Computed values

| Crystal | Case | Theory | Remark | Result |
|---|---|---|---|---|
| Cu(100) (clean surface) | surface Cu atom (bonded to 8 Cu, and to C of the adsorbate; level with the adsorbate-free surface's top heavy atom; one of 4 alike) beside reacted Mo(CO)6 (split into C5MoO5 (on Cu) and CO (on Cu)), adsorbed at a surface density of 0.99 × 10¹⁴ per cm² | r²SCAN ΔSCF on r²SCAN+rVV10 geometries | its lab check passed, but had no case like this; other products may be lower | Cu 2p3/2 BE (vs. EF, one-point calibration to experiment) 932.91 eV; Cu 2p3/2 CLS relative to the substrate component 0.10 eV; initial-state contribution to the substrate-referenced copper 2p3/2 binding-energy shift 0.00 eV; final-state contribution to the Cu 2p3/2 core-level shift relative to the substrate peak 0.10 eV |
| Cu2O(111) (clean surface) | surface Cu atom (bonded to 2 H and O, and to C of the adsorbate; 0.7 Å below the adsorbate-free surface's top heavy atom) beside reacted AlEt3 (split into C4H10Al (on Cu and O) and C2H5O (with O from the slab, with no bond to the surface)), adsorbed at a surface density of 0.81 × 10¹⁴ per cm² | HSE06 ΔSCF on r²SCAN+rVV10 geometries | its lab check passed, but had no case like this; another termination may be more stable; the surface is metastable, as it has a lower form; its calibration, in a metal, may not carry over; other products may be lower; less sure for a transition metal in a compound | BE(Cu 2p3/2) relative to E_vac of the surface prior to adsorption (single-line experimental calibration) 938.17 eV |